Calculated properties

a mean-field microkinetic model on rev-vdW-DF2 (worse than guessing on published processes) gives NbSi2-on-NbSi2(10-12) thermal ALD (Si termination, Nb(N(CH3)2)5 first, SiHCl3 second, H2 third) (doses: 10 Pa for 2 s then 100 Pa for 10 s then 100 Pa for 10 s, with 5 s purges) (remark: this model missed its lab check; growth from the precursor alone may be false; the model has no sink for the precursor's carbon, so any that stays limits growth; saturation is unsure, as dense layers rebuild the surface; etching, with solid C favoured; that may be false, as this functional puts deposition too far uphill; etching may be this functional's error) a net Nb growth per cycle (400 °C) of -0.81 atoms/nm² and a net Si growth per cycle (400 °C) of -1.6 atoms/nm².